Simulation summary

According to r2SCAN+D4, Y2BiO2 (I4/mmm) has a magnetization M of 0.00 μB per atom.
According to r2SCAN+U+rVV10, TiNbV2O9F (P4/n) has a magnetization M of 0.00 μB per atom.
At the r2SCAN+U level, Ca<sub>3</sub>CrO<sub>5</sub> (calcium chromium oxide) (P4/nmm, no. 129) (remark: the magnetic order is undecided) shows a magnetization M of 0.00 μB per atom.
At the r2SCAN+rVV10 level, Sr2BiInS5 (Cmc21) shows a magnetization M of 0.00 μB per atom.
According to r2SCAN, primitive tetragonal Rh<sub>4</sub>YB<sub>4</sub> has a magnetization M of 0.00 μB per atom.
According to r2SCAN, cobalt pyroarsenate (P2<sub>1</sub>/c, no. 14) has a magnetization M of 0.00 μB per atom.
At the r2SCAN level, HfTaNbC3 (C2/c) shows a magnetization M of 0.00 μB per atom.
At the r2SCAN level, InAs3O9 (P21/c) shows a magnetization M of 0.00 μB per atom.
At the PBEsol level, Sc<sub>2</sub>InN (scandium indium nitride) (P6<sub>3</sub>/mmc, no. 194) shows a magnetization M of 0.00 μB per atom.
At the r2SCAN+U level, V<sub>7</sub>La<sub>24</sub>BO<sub>48</sub> (Pm, no. 6) (remark: the magnetic order is undecided) shows a magnetization M of 0.17 μB per atom.
At the r2SCAN level, Li<sub>2</sub>HfN<sub>2</sub> (lithium hafnium nitride) (P6<sub>3</sub>/mmc, no. 194) shows a magnetization M of 0.00 μB per atom.
At the r2SCAN+rVV10 level, AuGaSe<sub>2</sub> (gold gallium selenide) (I-42d, no. 122) shows a magnetization M of 0.00 μB per atom.
According to optB86b-vdW, Sn2Ge2Te2SeS (Pmc21) has a magnetization M of 0.00 μB per atom.
According to r2SCAN+rVV10, CsGaAl2Sb2Se2 (I-4m2) has a magnetization M of 0.00 μB per atom.
According to r2SCAN+rVV10, Nb2NiSeS4 (Cmcm) has a magnetization M of 0.00 μB per atom.
According to r2SCAN, Al<sub>4</sub>Si<sub>3</sub>O<sub>12</sub> (C2/c, no. 15) has a magnetization M of 0.00 μB per atom.
According to r2SCAN, GeSi<sub>2</sub>P<sub>4</sub> (I4/m, no. 87) has a magnetization M of 0.00 μB per atom.
At the r2SCAN+rVV10 level, tungsten difluoride dioxide (R3c, no. 161) shows a magnetization M of 0.00 μB per atom.
At the r2SCAN+rVV10 level, InGaTe2 (P21/c) shows a magnetization M of 0.00 μB per atom.
At the r2SCAN+rVV10 level, Ba<sub>2</sub>BeSb<sub>2</sub> (barium beryllium antimonide) (Ibam, no. 72) shows a magnetization M of 0.00 μB per atom.
At the r2SCAN level, the Mn-Au-Al compound MnAu<sub>6</sub>Al<sub>2</sub> (C2/m, no. 12) (remark: the magnetic order is undecided) shows a magnetization M of 0.00 μB per atom.
At the r2SCAN level, Ca<sub>2</sub>Ir<sub>2</sub>O<sub>7</sub> (calcium iridium oxide) (Fd-3m, no. 227) shows a magnetization M of 0.08 μB per atom.
At the r2SCAN+rVV10 level, CsLiTiAs<sub>2</sub> (cesium lithium titanium arsenide) (I-4m2, no. 119) shows a magnetization M of 0.00 μB per atom.
At the r2SCAN level, Zr<sub>3</sub>CN<sub>5</sub> (Pmmm, no. 47) shows a magnetization M of 0.00 μB per atom.
At the r2SCAN level, Ti<sub>2</sub>BO (Pmmm, no. 47) shows a magnetization M of 0.00 μB per atom.
At the r2SCAN+rVV10 level, Sb<sub>3</sub>AsTe<sub>6</sub> (P2<sub>1</sub>/m, no. 11) shows a magnetization M of 0.00 μB per atom.
According to r2SCAN, CsPt<sub>4</sub>Si<sub>4</sub> (cesium platinum silicide) (I422, no. 97) has a magnetization M of 0.00 μB per atom.
According to PBEsol, Pa<sub>4</sub>Ge<sub>3</sub> (protactinium germanide) (I-43d, no. 220) has a magnetization M of 0.00 μB per atom.
At the r2SCAN level, zirconium (C222<sub>1</sub>, no. 20) shows a magnetization M of 0.00 μB per atom.
At the r2SCAN+rVV10 level, Li8PbCd4Sn3Te16 (P-4m2) shows a magnetization M of 0.00 μB per atom.
According to B3LYP, Lu2Ge2O7 (P41212) has a magnetization M of 0.00 μB per atom.
According to r2SCAN, TiVRe<sub>10</sub>N<sub>6</sub> (titanium vanadium rhenium nitride) (P3m1, no. 156) has a magnetization M of 0.00 μB per atom.